Computed values

a shorted capacitor of wurtzite Al0.86B0.14N (0001) between N-ended NbN(111) electrodes, 8 cation planes thick, ordered alloy with zigzag chains of the rarer cation, rock-salt NbN strained to fit the film, single domain by LDA on r²SCAN+rVV10 geometries (remark: not checked against measurements; an electrode reconstructed; an interface reacted) → through-thickness electric field in the film (positive along P, negative against it) -5.5 MV/cm
short-circuited Ru(0001)/HfO<sub>2</sub>(111)/Ru(0001) capacitor with a polar Pca2_1 film, 6 cation planes thick, hcp Ru strained to fit the film, abrupt single-domain model, polarization counted from cubic fluorite, with 1/2 N added for each outermost cation at its top interface, polarized toward the top interface by RPBE on r²SCAN+rVV10 geometries (remark: not checked against measurements) → through-thickness electric field in the film (positive along P, negative against it) 2.2 MV/cm
MFM capacitor at V = 0 (film: Pca21 Hf<sub>0.5</sub>Zr<sub>0.5</sub>O<sub>2</sub> (001), both electrodes: IrO<sub>2</sub> (100) with O termination), 8 cation planes thick, ordered alloy, rutile IrO2 strained to fit the film, abrupt single-domain model, polarization counted from cubic fluorite, with 1/2 O added for each outermost cation at its top interface, polarized toward the top interface by r²SCAN+rVV10 (remark: not checked against measurements; an electrode reconstructed) → through-thickness electric field in the film (positive along P, negative against it) 4.1 MV/cm
a shorted capacitor of wurtzite Al0.67Sc0.33N (0001) between Mo(110) electrodes, 8 cation planes thick, ordered alloy with zigzag chains of the rarer cation, bcc Mo strained to fit the film, abrupt single-domain model, with 1/3 N added for each outermost cation at its top interface, polarized away from the top interface by r²SCAN+rVV10 (remark: not checked against measurements; an electrode reconstructed) → through-thickness electric field in the film (positive along P, negative against it) 1.4 MV/cm
MFM capacitor at V = 0 (film: Pca21 Hf<sub>0.5</sub>Zr<sub>0.5</sub>O<sub>2</sub> (001), both electrodes: RuO<sub>2</sub> (100) with O termination), 8 cation planes thick, ordered alloy, rutile RuO2 strained to fit the film, abrupt single-domain model, polarization counted from cubic fluorite, with 1 O removed for each outermost cation at its top interface, polarized toward the top interface by RPBE on r²SCAN+rVV10 geometries (remark: not checked against measurements; an electrode reconstructed) → through-thickness electric field in the film (positive along P, negative against it) -5.8 MV/cm
wurtzite-phase GaN(0001) layer between two rhodium (111) contacts held at the same potential, t<sub>FE</sub> = 8 cation layers, Rh (FCC) strained to match the FE, single domain, abrupt metal/FE interfaces by self-consistent HSE06 on r²SCAN+rVV10 geometries (remark: not checked against measurements; a hybrid is unreliable in the metal) → through-thickness electric field in the film (positive along P, negative against it) 0.3 MV/cm
shorted capacitor with a tetragonal PbTiO<sub>3</sub> (001) ferroelectric layer (P4mm) on SrRuO<sub>3</sub>(001) with SrO termination and under Pt(001), film of 17 cation planes, TiO<sub>2</sub>-terminated on both sides, cubic SrRuO<sub>3</sub> perovskite and fcc platinum adopting the film's in-plane lattice, abrupt single-domain model, polarized away from the top interface by spontaneous reversal from the opposite polarity by r²SCAN+rVV10 (remark: not checked against measurements; carriers spilled into the film in r2SCAN+rVV10, so barriers and fields reflect a pinned band edge, not the interface) → through-thickness electric field in the film (positive along P, negative against it) -3.2 MV/cm
short-circuited Pt(111)/Hf<sub>0.5</sub>Zr<sub>0.5</sub>O<sub>2</sub>(111)/Pt(111) capacitor with the film in the ferroelectric Pca2_1 phase, 6 cation planes thick, ordered alloy, fcc Pt strained to fit the film, abrupt single-domain model, polarization counted from cubic fluorite, with 1 O added for each outermost cation at its top interface, polarized away from the top interface by PBEsol on r²SCAN+rVV10 geometries (remark: not checked against measurements; an electrode reconstructed) → through-thickness electric field in the film (positive along P, negative against it) -3.9 MV/cm
wurtzite-phase AlN(0001) layer between two vanadium (111) contacts held at the same potential, 8 cation layers, mismatch taken up by straining the bcc V, abrupt interfaces, no domain walls by PBEsol on r²SCAN+rVV10 geometries (remark: not checked against measurements; an electrode reconstructed) → through-thickness electric field in the film (positive along P, negative against it) -1.6 MV/cm
short-circuited W(110)/Hf<sub>0.5</sub>Zr<sub>0.5</sub>O<sub>2</sub>(001)/W(110) capacitor with a polar Pca2_1 film, thickness 8 cation planes, ordered alloy, bcc W electrodes strained onto the film, abrupt single-domain, P with respect to cubic fluorite, top interface with its first electrode layer replaced by Ru, P directed away from the top by TASK on r²SCAN+rVV10 geometries (remark: not checked against measurements) → through-thickness electric field in the film (positive along P, negative against it) 0.6 MV/cm
a shorted capacitor of wurtzite Al0.67Sc0.33N (0001) between Pt(111) electrodes, 8 cation planes thick, ordered alloy with zigzag chains of the rarer cation, fcc Pt strained to fit the film, abrupt single-domain model, with Hf in place of all the outermost cations at its top interface, polarized away from the top interface by r²SCAN+rVV10 (remark: not checked against measurements) → through-thickness electric field in the film (positive along P, negative against it) -3.3 MV/cm
short-circuited metal-ferroelectric-metal capacitor of P4mm PbTiO<sub>3</sub>(001) with RuO<sub>2</sub>-terminated SrRuO<sub>3</sub>(001) as the metal, PbO-terminated film of 17 cation planes between cubic perovskite SrRuO<sub>3</sub> electrodes strained to fit it, abrupt single-domain, a full Ca layer substituting the film's top terminal cations, P pointing toward the bottom electrode by LDA on r²SCAN+rVV10 geometries (remark: not checked against measurements; sensitive to spin; a band edge is near the Fermi level in r2SCAN+rVV10, so carriers may spill into the film) → through-thickness electric field in the film (positive along P, negative against it) -3.9 MV/cm